DFT results

B3 AlP, tantalum at the aluminum position (Ta_Al), charge state +2 by r2SCAN -> tantalum–phosphorus distance for the 4 closest phosphorus neighbors 2.39 Å, harmonic tantalum–phosphorus stretch constant for the 4 closest phosphorus atoms 11.3 eV/Å²